First-principles data

According to optB88-vdW//rev-vdW-DF2, RhCl(CO)2* dissociation to RhCl(CO)* + CO* on Rh-precovered RhAl(110) (Al/Rh termination, 15.8 Rh adatoms nm⁻²) (lateral cell area: 1.01 nm²) (remark: the same calculation in rev-vdW-DF2 missed its lab check on clean surfaces' barriers; the surface itself rearranges; the clean surface's value is doubtful) has an energy of the transition state less that on the clean surface, both relative to the gas of -0.70 eV.
According to r²SCAN+rVV10, Li-Hf co-doped wurtzite GaN with 12.5% Li and 25% Hf on the cation sites (zero pressure, single Ga30Hf12Li6N48 SQS realization, lowest switching path found with all atoms free to move independently, 48 f.u.) (remark: not checked against measurements) has a switching barrier of 68.1 meV per formula unit.
At the r²SCAN molecular dynamics level, one impact of a neutral 25 eV Ar atom on hydroxylated monoclinic HfO2(-111), with 2.3 terminal OH and 2.3 bridging OH per nm², after 4.6 exchanges per nm² of OH for F (incident along the normal, aimed at a point 0.1 Å from the highest Hf atom, on a line that passes 1.88 Å from F 0.6 Å above the top and 0.10 Å from Hf 0.4 Å below the top, slab at 0 K, depths below the host's highest atom, negative above it) (remark: one trajectory, not a mean) shows a distance from the projectile to its nearest atom (at 1.2 fs) of 3.94 Å, a distance from the projectile to its nearest atom (at 7.1 fs) of 3.39 Å, a distance from the projectile to its nearest atom (at 13 fs) of 2.87 Å, a distance from the projectile to its nearest atom (at 18.9 fs) of 2.43 Å, a distance from the projectile to its nearest atom (at 24.9 fs) of 1.84 Å and a distance from the projectile to its nearest atom (at 30 fs) of 1.56 Å.
At the RPBE on r²SCAN geometries level, an Ir_i center in Ti2AlC (P63/mmc, hexagonal) (remark: not checked against measurements) shows a solution energy (against bulk Ir) of -0.25 eV.
At the r2SCAN level, (001) cleavage through a layer of substitutional Hf on Mo sites in MoSi2 (molybdenum disilicide) (I4/mmm, tetragonal) (C11b structure with 2.44 Hf atoms per nm² (equivalently 1 per 4 2D primitive cells), neutral cell, separation between planes 1.33 Å apart, both cleavage faces terminated by Si) (remark: not checked against measurements) shows a change in the relaxed work of separation per Hf atom (its segregation energy from the crystal to the new surface, negative if it embrittles) of -1.52 eV, a relative change in the relaxed work of separation (from the pure crystal's) of -12.0 % and a relaxed work of separation (both faces together) of 4.33 J/m².
At the r²SCAN+rVV10 level, the band of the antisymmetric deformation of CH3 bonded to C (12 modes per cell) at the reacting site after the step Si-H* + Mo(NtBu)2(NMe2)2 → Si-Mo(NtBu)2(NMe2)* + HNMe2 on H-terminated Si(100)-(2×1) (one H per dimer atom) (A_cell = 1.2 nm²) (remark: the product may have lower forms) shows a harmonic wavenumber of the band's lowest mode of 1450 cm-1, a harmonic wavenumber of the band's highest mode of 1499 cm-1, a harmonic wavenumber (as seen by a field normal to the surface) of 1483 cm-1 and a harmonic wavenumber (as seen by a field parallel to the surface) of 1478 cm-1.
According to rev-vdW-DF2//r²SCAN+rVV10, the reaction O-Zr(NMe2)3* + OH → O-Zr(NMe2)2(OH)* + NMe2 (ligand's substitution by a radical; following O-H* + Zr(NMe2)4 → O-Zr(NMe2)3* + HNMe2; the grafted Zr is bonded to two O of the surface) on hydroxylated m-ZrO2(-111), OH_br density = 4.5 nm⁻² (br = bridging) (lateral cell area of 1.33 nm²) (remark: not checked against measurements) has a reaction energy (from the separated reactants to the separated products) of -1.96 eV.
According to r²SCAN+rVV10, MgCp2 adsorbed on bare cubic TaN(100), distorted (coverage 0.65 per nm², intact) (remark: partly dissociated, with a bond stretched by over 18%; the thin slab distorts; the surface is metastable, as it has a lower form) has a net Bader charge on the adsorbate of -0.71 e and a work function change on adsorption of -0.23 eV.
According to optB88-vdW on rev-vdW-DF2 geometries, an ordered monolayer of the silanetriol C11H27NO3Si (O-H* + R-Si(OH)3 → O-Si(OH)2R* + H2O, R = 11-aminoundecyl) on OH-terminated α-quartz SiO2(0001) with 9.7 geminal OH groups per nm² (4.87 × 10¹⁴ molecules/cm², 1 per cell) (remark: this kind of calculation missed its lab check; such changes were mostly too negative; the silanes aren't cross-linked; includes a rearrangement of the surface) has a change in work function on coating (the step in the vacuum level, with no band bending) of -1.99 eV.
At the r²SCAN-D4/SMD//B3LYP-D4 with 12 explicit outer waters level, [Co(C2H5O7P2)(H2O)3] = [Co(C2H4O7P2)(H2O)3]⁻ + H⁺ in aqueous solution (ligand, in any protonation state: 1-hydroxyethane-1,1-diphosphonate) (remark: the same calculation in ωB97M-V/SMD missed its lab check; the method's mean absolute error on like measurements is 2.6 log units; a ligand is largely a radical, so the oxidation state is only formal) shows a pKa at 25 °C of 1.5.
According to binary-encounter-Bethe (BEB) theory on G0W0 levels//ωB97X-D3(BJ), gaseous BH(OH2) (name: aquahydridoboron) (remark: this method missed its lab check; a structure keeps a stray imaginary mode) has a peak total electron-impact ionization cross section of 6.08 Å².
According to HSE06, the nitrogen-vacancy–fluorine complex near the interface of SiO2-capped GaN(1-100) (located in GaN, interface 1 at a distance of 0.5 Å) (remark: one site in one model; includes a wider rearrangement of the stack; the carrier is trapped on other atoms nearby; not checked against measurements) has a binding energy (positive if bound) relative to a free F atom (charge 0 before and after) of 5.20 eV.
At the r²SCAN+rVV10 level, I-covered Rh(100) at a coverage of 3.5 I atoms/nm², starting from the clean surface (A = 1.15 nm² per surface cell) (remark: from a provisional projection; its electronic state is in doubt; r2SCAN+rVV10's magnetism here may be an artefact) shows a mean I-Rh ICOHP (added I bonded to 4 Rh) of -1.67 eV and a mean I-Rh bond order ICOBI (added I bonded to 4 Rh) of 0.28.
According to r²SCAN+rVV10, polar orthorhombic (Pca2_1) Hf0.5Zr0.5O2, La on 6.25% of cation sites, compensating O vacancies on 1.56% of O sites, uncompensated O vacancies on 3.12% of O sites (zero stress, one Hf15Zr15La2O61 special quasirandom structure (SQS)) has a mean polar displacement of the anions from their fluorite sites of 0.286 Å.
According to HSE06, an Os_Al center in wurtzite aluminum nitride (P63mc, hexagonal) (charge -1, spin 1, about C3v symmetry, nucleus: N with 3 Al at 1.82 to 1.85 Å and 1 Os at 2.12 Å, 2.12 Å from the atom with the most spin, mean of 3 alike) has a net p spin on the atom (in its PAW sphere) of 0.048 electrons.
According to r2SCAN, the (Si_Ga + v_Ga) complex in wurtzite gallium nitride (P63mc, hexagonal) (charge 0, C1 symmetry, local vibrational mode: the 2nd highest of 7, mostly of atoms other than the defect's Si) (remark: the ground state's spin is unsure; may lie within the host's longitudinal optical band) has a share of the mode's kinetic energy (on an N 1.80 Å from the defect's Si, the highest in share of 3 such) of 0.38, a share of the mode's kinetic energy (on an N 1.80 Å from the defect's Si, the 2nd highest in share of 3 such) of 0.15, a share of the mode's kinetic energy (on an N 1.80 Å from the defect's Si, the 3rd highest in share of 3 such) of 0.11, a share of the mode's kinetic energy (on a nearby N) of 0.08 and a share of the mode's kinetic energy (on the defect's Si) of 0.08.
At the PBEsol level, a perovskite cell of 8 BaZrO3 units with 1 of its zirconium atoms replaced by cerium (SG R-3, relaxed to stress = 0, apc ≤ bpc ≤ cpc, 1 domain, 0 K, const. strain) (remark: not checked against measurements) shows a permittivity between fields of ±1 MV/cm (along c) of 56.9, a polarization induced by 1 MV/cm (along c) of 4.95 μC/cm² and an energy density stored at 1 MV/cm (along c) of 2.46 J/cm³.
According to r²SCAN ΔSCF on r²SCAN+rVV10 geometries, a C atom (bonded to 3 H and Al; one of 2 alike) of intact adsorbed AlMe2(OiPr) on (0001) surface of β-Si3N4 with OH and NH coverages of 6.0 and 6.0 nm⁻² (adsorbed at a surface density of 0.67 × 10¹⁴ per cm²) (remark: not checked against measurements; the surface is metastable, as it has a lower form) has a core-level C 1s binding-energy shift (relative to C bonded to 3 H and Al in gaseous AlMe2(OiPr)) of -1.14 eV, an initial-state part of the C 1s shift (relative to C bonded to 3 H and Al in gaseous AlMe2(OiPr)) of -0.19 eV and a final-state (screening) part of the C 1s shift (relative to C bonded to 3 H and Al in gaseous AlMe2(OiPr)) of -0.95 eV.
At the r2SCAN level, the (Si_In + v_In) complex in cubic indium phosphide (F-43m, cubic) (charge state -2) shows a Bader charge of P (one atom 1.1 Å from the defect's centre) of -0.92 e, a Bader charge of P (mean over 2 atoms 3.0 Å from the defect's centre) of -0.65 e, a Bader charge of P (mean over 2 atoms 3.1 Å from the defect's centre) of -1.02 e, a Bader charge of In (mean over 2 atoms 3.4 Å from the defect's centre) of 0.81 e, a Bader charge of In (mean over 2 atoms 3.5 Å from the defect's centre) of 0.79 e and a Bader charge of P (one atom 4.1 Å from the defect's centre) of -0.67 e.
At the ωB97M-V//r²SCAN+rVV10 level, Ta(NtBu)(NEt2)3 adsorbed on bare β-Ga2O3(010) (adsorbed without dissociation, 0.49/nm²) (remark: not checked against measurements; the surface is metastable, as it has a lower form) shows an adsorption energy (negative if bound) of -4.21 eV.
According to PBEsol on HSE06 geometries, the (Ca_Al + Cu_i) complex in corundum (alumina) (charge -1, spin 1/2, about C3 symmetry, nucleus: Cu with 6 O at 2.10 to 2.24 Å and 1 Al at 2.14 Å, part of the defect, 2.14 Å from the atom with the most spin) (remark: not checked against measurements; this charge is never the stable one) has a quadrupole coupling eQVzz/h of ⁶³Cu of -25.0 MHz.
At the r²SCAN-D4/SMD//B3LYP-D4 level, the aqueous cleavage of the Si-O bond of SiF3-OZr(OH)3 (a cluster model of a silicate of Zr) by HF (3 further explicit waters, etchant at 1 mol/L, associative path) (remark: this method missed its lab check; in ωB97M-V/SMD it lies below a neighboring minimum, so is no barrier from that side; includes the metal's uptake of water; the metal may hold too few waters; forms with a further bridge, which can be much lower, were left out) shows a Gibbs energy of the fourth transition state relative to the separated reactants (H transfer, 25 °C) of -55.4 kJ/mol.
At the PBEsol on rescaled r²SCAN geometries level, a suspended 0.92 nm diameter [110]-oriented nanowire of Nb3Al (triniobium aluminide) (Pm-3n, cubic) (28-atom Al7Nb21 repeat unit, axial transport at 300 K) (remark: not checked against measurements; functionals differ widely on its moments) shows a ballistic conductance (Fermi level shifted by -0.2 eV) of 1.83 G₀, a ballistic conductance (Fermi level shifted by -0.1 eV) of 1.34 G₀, a ballistic conductance (Fermi level shifted by +0.1 eV) of 0.674 G₀ and a ballistic conductance (Fermi level shifted by +0.2 eV) of 1.08 G₀.
According to rev-vdW-DF2, the band of the bend of SiH bonded to three Si (2 modes per cell) at the reacting site after the step AsH3(g) → AsH2* + H* (at the two atoms of one dimer (bare Si and bare Si)) on clean Si0.75Ge0.25(001)-2×1 (2.4 nm² cell) (remark: not checked against measurements; the product may have lower forms) has an infrared intensity (per cell, field normal to the surface) of 0.1 km/mol.